Calculated properties

According to DFT (LDA), a tin-for-aluminum substitution (site 3 of 3) in Al6 As5 Sb1 (No. 115) (on 1 of 12 sublattice sites) has an energy of substitution of 1.54 eV. According to DFT (r2SCAN), a nickel-for-cobalt substitution (next to 9 Co and 3 Rh) in Ag1 Co2 Rh1 (No. 156) (on 1 of 18 sublattice sites) (remark: doubtful: the cells may differ in a second way, such as a distortion that only some of them made, so their differences needn't come from the stated change) has an energy of substitution of 0.00 eV. At the DFT-PBEsol level, a boron-for-carbon substitution (next to 6 Ta) in C5 Mo1 Ta2 Zr2 (No. 8) (on 1 of 15 sublattice sites) shows an energy of substitution of 0.03 eV. According to hybrid DFT (HSE06), Pd substituting for Hf in cubic Hf3N4 (I-43d) (1 in 12) has an energy of substitution of 8.86 eV. At the DFT-PBEsol level, an yttrium-for-strontium substitution (3-fold site) in Bi3 Sr5 (No. 193) (on 1 of 20 sublattice sites) shows an energy of substitution of 0.64 eV. At the hybrid DFT (HSE06) level, an iodine-for-tellurium substitution in Os1 Sc6 Te2 (No. 189) (on 1 of 6 sublattice sites) (remark: doubtful: it includes the strain energy of another functional's geometry) shows an energy of substitution of 1.60 eV. According to r2SCAN+SOC, In substituting for Mg (14-fold site) in Mg4Rh2AuCu (R-3m) (1 in 16) (remark: doubtful: it includes the strain energy of another functional's geometry) has an energy of substitution of -0.02 eV. According to hybrid DFT (HSE06), a nickel-for-zinc substitution (5-fold site) in Ag1 Au4 Sr2 Zn3 (No. 21) (on 1 of 9 sublattice sites) has an energy of substitution of 0.93 eV. At the DFT-PBEsol level, a molybdenum-for-indium substitution in copper indium telluride (No. 122) (on 1 of 8 sublattice sites) shows an energy of substitution of 2.72 eV. According to hybrid DFT (HSE06), a thallium-for-aluminum substitution in Al2 C1 Nb3 (No. 213) (on 1 of 8 sublattice sites) (remark: doubtful: it includes the strain energy of another functional's geometry) has an energy of substitution of 1.72 eV. According to rVV10, an iodine-for-sulfur substitution (site 4 of 4) in Mo1 S8 Ta1 V2 (No. 187) (on 1 of 24 sublattice sites) has an energy of substitution of 0.67 eV. At the SevenNet-l3i5 (machine-learned potential) level, a zirconium-for-tantalum substitution in Al5 Ni2 Ta1 (No. 139) (on 1 of 5 sublattice sites) shows an energy of substitution of -0.96 eV. According to DFT (r2SCAN), a chlorine-for-sulfur substitution in Ba1 Cu3 S3 (No. 148) (on 1 of 12 sublattice sites) has an energy of substitution of -0.99 eV. According to rVV10, a chlorine-for-sulfur substitution (site 3 of 5) in S5 Se5 Sn3 Zr2 (No. 156) (on 1 of 15 sublattice sites) has an energy of substitution of -0.35 eV. At the MACE-MPA-0 (machine-learned potential) level, Zn substituting for Rh in Ba6RhPd2Au (R3) (1 in 4) shows an energy of substitution of 0.26 eV. According to DFT (LDA), a ruthenium-for-cobalt substitution in Ba1 Co1 Ga6 (No. 123) (on 1 of 4 sublattice sites) (remark: doubtful: it includes the strain energy of another functional's geometry) has an energy of substitution of 0.16 eV. At the hybrid DFT (HSE06) level, Pt substituting for Sn in A15 Nb3Sn (Pm-3n) (1 in 8) (remark: doubtful: it includes the strain energy of another functional's geometry) shows an energy of substitution of -0.66 eV. At the MACE-MPA-0+D3(BJ) (machine-learned potential) level, a barium-for-lanthanum substitution (site 2 of 2) in La2 O6 Sc1 Y1 (No. 146) (on 1 of 6 sublattice sites) shows an energy of substitution of 3.10 eV. At the r2SCAN+rVV10 level, a sulfur-for-selenium substitution (site 4 of 4) in Re1 Se8 W3 (No. 44) (on 1 of 16 sublattice sites) shows an energy of substitution of -0.64 eV. According to BEEF-vdW, a tungsten-for-gold substitution in A15 Ti3Au (on 1 of 8 sublattice sites) has an energy of substitution of 1.43 eV. At the r2SCAN+rVV10 level, a niobium-for-strontium substitution in cubic perovskite strontium ferrate(IV) (on 1 of 8 sublattice sites) (remark: doubtful) shows an energy of substitution of 1.11 eV. According to DFT (r2SCAN), a selenium-for-oxygen substitution (site 1 of 9) in calcium metasilicate-walstromite (on 1 of 36 sublattice sites) (remark: doubtful: it includes the strain energy of another functional's geometry) has an energy of substitution of 5.13 eV. According to r2SCAN+rVV10, a gold-for-palladium substitution (next to 2 In and 10 Pd) in In1 Pd5 (No. 155) (on 1 of 20 sublattice sites) has an energy of substitution of -0.09 eV. According to hybrid DFT (HSE06), a mercury-for-gallium substitution in Al1 Ga2 In1 Sb4 (No. 111) (on 1 of 8 sublattice sites) (remark: doubtful: it includes the strain energy of another functional's geometry) has an energy of substitution of 1.06 eV. At the hybrid DFT (HSE06) level, a titanium-for-yttrium substitution (site 2 of 2) in Ca1 P4 Y2 Zr1 (No. 10) (on 1 of 8 sublattice sites) shows an energy of substitution of 0.95 eV. According to hybrid DFT (HSE06), S substituting for Te in Sc6CuTe2 (P-62m) (1 in 6) has an energy of substitution of -0.22 eV. According to DFT (r2SCAN), a tungsten-for-scandium substitution in scandium monosulfide (No. 194) (on 1 of 16 sublattice sites) has an energy of substitution of 5.28 eV. At the DFT-PBEsol level, a lead-for-molybdenum substitution in Mo1 Ni5 (No. 216) (on 1 of 4 sublattice sites) shows an energy of substitution of 1.10 eV. At the DFT (r2SCAN) level, a hafnium-for-ytterbium substitution (9-fold site) in Ag3 Yb5 (No. 69) (on 1 of 20 sublattice sites) (remark: doubtful: it includes the strain energy of another functional's geometry) shows an energy of substitution of 1.83 eV. According to PET-OMat-S+D3(BJ) (machine-learned potential), an antimony-for-tellurium substitution in Mo3 Se6 Te2 W1 (No. 25) (on 1 of 4 sublattice sites) has an energy of substitution of 0.86 eV. According to HSE06+D3(BJ), Br substituting for Se in Zr3S4Se2 (P-3m1) (1 in 14) (remark: doubtful: it includes the strain energy of another functional's geometry) has an energy of substitution of -0.25 eV. At the hybrid DFT (HSE06) level, a tin-for-tantalum substitution (7-fold site) in B4 Ta3 (No. 71) (on 1 of 15 sublattice sites) (remark: doubtful: it includes the strain energy of another functional's geometry) shows an energy of substitution of 5.63 eV.